a Ta₃Hf₂C₅(010) slab (Immm) (4.5 Å film) was studied in DFT-PBEsol, where its mean distance to the nearest neighbour equals 2.180 Å, its distance between the film's outermost nuclei equals 2.397 Å and its shortest distance between two atoms equals 2.135 Å. Within DFT-PBE, the (010) surface of PtPdSi2 (Pmc21) (18.2 Å film) is found to have a mean distance to the nearest neighbour of 2.426 Å, a distance between the film's outermost nuclei of 17.01 Å and a shortest distance between two atoms of 2.384 Å. a RhTe₂(100) slab (Pnnm) (10.8 Å film) was studied in DFT-PBEsol, where its mean distance to the nearest neighbour equals 2.571 Å, its distance between the film's outermost nuclei equals 10.30 Å and its shortest distance between two atoms equals 2.505 Å. A (100) film of IrO2 (about 11 Å thick, with Se for the outermost O) was studied in DFT-PBE, where its mean distance to the nearest neighbour equals 2.029 Å, its height between the outermost atoms equals 12.25 Å and its distance from a replaced site to the nearest atom of the rest of the film equals 2.317 Å. Within DFT-PBEsol, the (010) face of nisbite (NiSb₂) (9.4 Å film) is found to have a mean distance to the nearest neighbour of 2.479 Å, a distance between the film's outermost nuclei of 8.010 Å and a shortest distance between two atoms of 2.437 Å. Within DFT-PBE, a MnP-type NiSi(100) slab (5.2 Å film) is found to have a mean distance to the nearest neighbour of 2.286 Å, a distance between the film's outermost nuclei of 4.242 Å and a shortest distance between two atoms of 2.273 Å. Within DFT-PBE, a GeZrO₄(100) slab (Cmmm) (9.9 Å film) is found to have a mean distance to the nearest neighbour of 1.925 Å, a distance between the film's outermost nuclei of 9.202 Å and a shortest distance between two atoms of 1.825 Å. Within DFT-PBEsol, an ordered Ga₀.₅Sc₀.₅N(11-20) slab (R3m) (9.9 Å film) is found to have a mean distance to the nearest neighbour of 1.951 Å, a distance between the film's outermost nuclei of 8.498 Å and a shortest distance between two atoms of 1.857 Å. Within DFT-PBEsol, an ordered Hf₀.₅Zr₀.₅(10-10) slab (R-3m) (5.4 Å film) is found to have a mean distance to the nearest neighbour of 2.938 Å, a distance between the film's outermost nuclei of 4.106 Å and a shortest distance between two atoms of 2.915 Å. Within DFT-PBEsol, an InSr₂PO₆(110) slab (Fm-3m) (5.4 Å film) is found to have a mean distance to the nearest neighbour of 1.799 Å, a distance between the film's outermost nuclei of 8.213 Å and a shortest distance between two atoms of 1.534 Å. Within DFT-PBEsol, the (110) surface of RuAl2 (I4/mmm) (13.3 Å film) is found to have a mean distance to the nearest neighbour of 2.547 Å, a distance between the film's outermost nuclei of 11.12 Å and a shortest distance between two atoms of 2.497 Å. Within DFT-PBE, a Si₄C₃Ge(010) slab (Cm) (6.4 Å film) is found to have a mean distance to the nearest neighbour of 1.902 Å, a distance between the film's outermost nuclei of 6.737 Å and a shortest distance between two atoms of 1.785 Å.